W in place of one Si atom 0.7 Å below the Si/Ti-terminated TiSi(210) surface (axes b < c < a) was studied in rev-vdW-DF2, where its Δz of W from the topmost clean-surface atoms (positive outward) equals -0.58 Å, its off-centre displacement of the tungsten atom equals 0.09 Å, its nearest-neighbor W–Ti distance equals 2.50 Å, its nearest-neighbor W–Si distance equals 2.51 Å, its net charge on tungsten (Bader partitioning) equals -0.99 e and its maximum displacement of the host atoms equals 0.16 Å.